SevenNet-0+D3(BJ) (machine-learned potential) gives cubic Ca6GeO8 (Fm-3m, cubic) a cell volume per atom of 13.9 Å3/atom.

vdW-DF3-opt2 gives orthorhombic Al2Ba2GeSiZn4 (Amm2, orthorhombic) (-2.25% [001] uniaxial strain) a computed E_gap of 0.00 eV.